Simulation summary

r²SCANh predicts that Be3MgS3Se in R3m has a computed direct gap Eg,dir of 3.521 eV.